{"compound": "Sr2PdZnSi6", "space_group": "Cm, monoclinic", "system": "under 20 GPa", "method": "GGA-PBE", "length of lattice vector a [angstrom]": 10.26, "b-axis lattice constant [angstrom]": 4.145, "c-axis length [angstrom]": 8.213, "ρ [g/cm3]": 5.340, "average nearest-neighbor distance [angstrom]": 2.488, "minimum first-shell distance around Si [angstrom]": 2.324}
{"compound": "TiSnSe4", "space_group": "P2/m, monoclinic", "system": "under 4 GPa", "method": "PBE+D3(BJ)", "cell volume per atom [A^3/atom]": 21.6}